First-principles data

Task: estimate the r²SCAN result for La2CF2 [P-3m1].
Answer: average Bader volume per La atom 20.6 Å^3, average Bader volume per C atom 21.7 Å^3 and average Bader volume per F atom 14.2 Å^3

Q: What does r2SCAN+U give for Ag2CuO7P2 [C2/c, No. 15]?
A: The average Bader volume per Ag atom is 18.0 Å^3, the average Bader volume per Cu atom is 13.2 Å^3, the average Bader volume per P atom is 2.9 Å^3 and the average Bader volume per O atom is 15.2 Å^3.

Task: estimate the r²SCAN result for CaMg4Pt2 [P42/mnm, No. 136].
Answer: average Bader volume per Ca atom 15.1 Å^3, average Bader volume per Mg atom 7.5 Å^3 and average Bader volume per Pt atom 49.4 Å^3

Task: estimate the r²SCAN result for AgCaPdSr [F-43m, No. 216].
Answer: average Bader volume per Sr atom 19.2 Å^3, average Bader volume per Ca atom 15.2 Å^3, average Bader volume per Pd atom 34.7 Å^3 and average Bader volume per Ag atom 32.4 Å^3